Calculated properties

We ran r2SCAN meta-GGA on diffusion of interstitial N in TiRu (Pm3̄m, No. 221) (rate-limiting transition state for 3D diffusion, N with 2 Ti and 4 Ru neighbors) and found that its vibrational quantum of N for the lower of two modes orthogonal to the reaction coordinate (rigid host) is 48 meV and its energy ħω of the higher of the two N modes transverse to the diffusion path (frozen lattice) is 103 meV.